DFT results

- Cd3 S2 Te1 [#186]: HISS computed band gap 1.16 eV
- HgZn2S3 [Fdd2], (010) surface, 17.6 Å film: HSE06 hybrid DFT computed band gap 2.40 eV
- F6 Mg1 Mn2 (0001) [#148], 10.1 Å film: HSE06 hybrid DFT computed band gap 5.17 eV
- O4 Si1 Ti1 (1 0 0) [#113], 4.4 Å film: HSE06 hybrid DFT computed band gap 5.03 eV
- CdCN2 [R-3m]: HSE06 hybrid DFT computed band gap 3.63 eV
- Au1 In2 Ni1 Pd1 (11-20) [#156], 6.5 Å film: DFT (PBEsol) computed band gap 0.00 eV
- Cu4MnTe2Se2 [C2]: HSE06 hybrid DFT computed band gap 0.00 eV
- Ge5 O12 Si1 [#8]: HSE06 hybrid DFT computed band gap 5.51 eV
- Ni2Ga2Al [P-3m1], (11-20) surface, 6.0 Å film: HISS+SOC computed band gap 0.00 eV
- As2 Be1 (0 0 1) [#14], 11.0 Å film: HSE06 hybrid DFT computed band gap 0.73 eV
- B2 Mn3 (1 0 1) [#127], 5.1 Å film: HISS computed band gap 0.00 eV
- BeZnTe2 [Pmn21]: DD-RSH-CAM computed band gap 2.76 eV